Computed values

monoclinic copper germanate (P21/c, no. 14) | Boltzmann equation in r²SCAN+U (remark: without scattering by spins) | r2SCAN+U Boltzmann-transport phonon thermal conductivity anisotropy factor (highest/lowest direction) at T = 300 K 1.52 | lowest directional κL at 300 K (r2SCAN+U, phonon BTE) 9.63 W/mK | isotropically averaged lattice contribution to the thermal conductivity at 300 K (DFT+U, r2SCAN functional) 11.62 W/mK
triclinic SnV3O8 (P1, no. 1) | Boltzmann equation in r²SCAN+U (remark: without scattering by spins) | r2SCAN+U Boltzmann-transport phonon thermal conductivity anisotropy factor (highest/lowest direction) at T = 300 K 1.40 | lowest directional κL at 300 K (r2SCAN+U, phonon BTE) 8.06 W/mK | isotropically averaged lattice contribution to the thermal conductivity at 300 K (DFT+U, r2SCAN functional) 10.15 W/mK